* trigonal TaK3Sb2O9 in P-3m1, #164: MACE-MPA-0+D3(BJ) (machine-learned potential) (remark: without LO-TO splitting) highest zone-center phonon 839 cm⁻¹
* monoclinic TaLa2KO6 in P2_1/c, #14: GGA-PBEsol calculated band gap 4.1 eV